Calculated properties

Within r2SCAN+rVV10, PtC (F-43m) is found to have a total magnetic moment per atom of 0.00 μB per atom.
Y$_4$MnN$_5$ (P$\bar{1}$) was studied in DFT (r2SCAN), where its calculated E$_{gap}$ equals 0.50 eV.
The (10-14) surface of HfCo3 (R-3m) was studied in DFT (r2SCAN), where its surface energy γ equals 2.48 J m-2.
Within r2SCAN+Gutzwiller, VCrMn$_4$Co$_6$B$_6$ (Pmm2) is found to have a Gutzwiller mass enhancement m*/m of 1.18 and a r.m.s. on-site magnetic moment per Cartesian component at the largest-moment site (Gutzwiller method) of 1.86 μB.
Within DFT (r2SCAN), a (101) slab of L10 MnGa is found to have a surface energy γ of 1.14 J m-2.
MgTi$_3$C$_2$ (P6$_3$/mmc) was studied in DFT (r2SCAN), where its E$_{form}$ equals -0.72 eV per atom.
Zr2CrAg (P4/nmm) was studied in DFT (r2SCAN), where its E$_{form}$ equals -0.03 eV per atom.
Within DFT (r2SCAN), Tl2MoSe4 (P21/c) is found to have an E$_{form}$ of -0.49 eV per atom.